DFT results

Calculations on Hf0.5Zr0.5O2, tetragonal, S.G. P42/nmc, 37.5% of cation sites occupied by Ce (stress-free, Ce12Hf10Zr10O64 SQS supercell, one configuration) with r2SCAN (remark: the tetragonal cell has distorted in this method) yield a smallest of the three pseudocubic lattice parameters of 5.218 angstrom, an intermediate pseudo-cubic cell parameter of 5.240 angstrom and a long-axis lattice parameter of the pseudocubic cell of 5.326 angstrom.
With r2SCAN, we obtain for the antipolar Pbca phase of Hf0.5Zr0.5O2 with Ca substituted on 9.38% of the cation sites and 4.69% of the O sites vacant for charge compensation (stress-free, Zr15Hf14Ca3O61 SQS supercell, one configuration) (remark: not checked against measurements) a smallest of the three pseudocubic lattice parameters of 5.082 angstrom, an intermediate pseudo-cubic cell parameter of 5.142 angstrom and a long-axis lattice parameter of the pseudocubic cell of 5.214 angstrom.